DFT results

* F interface diffusion at the Rh(111) ∥ β-Si3N4(0001) CSL interface, 25:3 lattice match, 30° rotation, strains of 2% and 2% in Si3N4: r2SCAN meta-GGA (remark: this method missed its lab check; an idealized interface) migration barrier of the pair of substitutional F and a vacancy on Rh sites (along [-101]) 2.91 eV, migration barrier of the pair of substitutional F and a vacancy on Rh sites (along [1-21]) 2.91 eV